First-principles data

Task: estimate the r²SCAN with HSE06 band edges result for substitutional Si on the Al site (SiAl) in titanite-type TaAlCaO5 (remark: further charges may be stable).
Answer: zero-phonon transition energy for hole capture by the q = 0 defect 4.82 eV, E_rel (h⁺ capture at q = 0) 0.92 eV, average vibrational quantum for hole capture by a center of charge 0 91 meV, lower bound on the Huang–Rhys factor S for hole capture in charge state 0 10.1, classical barrier for nonradiative hole capture in charge state 0 4.14 eV and free-to-bound emission peak (radiative hole capture, initial q = 0) 3.90 eV

Q: What does r2SCAN meta-GGA give for the (101) surface plane of Pd2PrSi2 (I4/mmm) (terminated by a half layer of Pr over Pd)?
A: The surface relaxation Δz of the outer Pr atoms (relative to the slab center, outward positive) is -0.25 angstrom.

Task: estimate the r²SCAN with HSE06 band edges result for Bi2O2(SO4) (C2/c).
Answer: Fermi-level limit for hole doping measured upward from the top of the valence band 1.07 eV

Task: estimate the r2SCAN meta-GGA result for the (010) surface plane of InNi2Gd2 (Cmmm) (terminated by Gd over Ni).
Answer: work function 2.71 eV

Task: estimate the r2SCAN meta-GGA result for the (110) surface plane of titanite-type AlCaSiO4F (terminated by Ca over O, from the bulk band edges).
Answer: ionization energy 4.62 eV

Q: What does r²SCAN+rVV10 give for the (101) surface of LaCuSb2 (P4/nmm) (ending in Sb over CuSb)?
A: The specific surface energy is 0.94 J m⁻².

Q: What does DD-RSH-CAM give for Ag vacancy in Ag2BeSiS4 (I-4) (site 2c at 0 0.5 0.25) (remark: further charges may be stable)?
A: The (+1/-1) defect level above the top of the valence band is 0.42 eV and the (+1/-1) defect level below the bottom of the conduction band is 3.51 eV.

Task: estimate the PBE0 result for the complex formed by substitutional Y on the Zr site and substitutional N on the O site (YZr–NO) in monoclinic ZrO2 (remark: N_O–Y_Zr(+6) has rearranged away from the named sites; the host may rearrange around N_O–Y_Zr(+6); N_O–Y_Zr(+6) may not be converged; the host may rearrange around Y_Zr(+1)).
Answer: E_bind (N_O^+5 + Y_Zr^+1 → (N_O-Y_Zr)^+6, energy released on pairing) 1.04 eV